DFT results

When KLiNb2O6 (R3) is calculated with WC (remark: doubtful), the hole effective mass (harmonic mean over directions) is 5.046 m_e.

When PbFCl-type SrFCl (+1.5% uniaxial strain parallel to [100]) is calculated with LDA, the hole effective mass (harmonic mean over directions) is 1.442 m_e.

We ran SCAN on K4ZnP2 (R-3m) (under +3% shear between [0001] and [1-100]) (remark: doubtful) and found that its hole effective mass (harmonic mean over directions) is 2.730 m_e.

When SnSi5 (I-4m2) is calculated with GGA-PBE, the hole effective mass (harmonic mean over directions) is 0.180 m_e, the Voigt–Reuss–Hill shear modulus is 51.31 GPa, the Young's modulus E in the Hill approximation is 125.6 GPa, the elastic stiffness c11 is 152.5 GPa and the elastic stiffness c12 is 25.45 GPa.